r²SCAN+rVV10 gives a free-standing (010) slab of polar orthorhombic (Pca21) HfO₂ with 6 cation layers (unpassivated film, in-plane lattice biaxially strained by -3%, c is the polar axis) (remark: not checked against measurements; the k-mesh can miss a band edge) an IP (average of both sides) of 7.75 eV, an E_ea averaged over the two sides of 3.57 eV and a theoretical bandgap (counting any surface states) of 4.18 eV.
one-shot HSE06 on r²SCAN+rVV10 orbitals and geometries predicts that a freestanding ZrO₂ membrane with (1̄01) faces and 8 cation layers, derived from the monoclinic P21/c polymorph (adsorbate density 3 HF/35 Å² on each face) (remark: this method missed its lab check; sensitive to the arrangement of H; the k-mesh can miss a band edge) has a mean bulk-based ionization potential (IP) of the top and bottom surfaces of 8.71 eV.
HSE06 on r²SCAN+rVV10 geometries predicts that a free-standing (111) slab of polar orthorhombic (Pca21) Hf₀.₅Zr₀.₅O₂ with 2 cation layers (spontaneous polarization along c, Hf/Zr/Hf/Zr plane sequence, bare slab) (remark: this method missed its lab check; the k-mesh can miss a band edge) has an IE from the bulk valence band edge (P⁺ face) of 7.55 eV and an ionisation energy from the bulk band edge (polarisation's negative face) of 8.37 eV.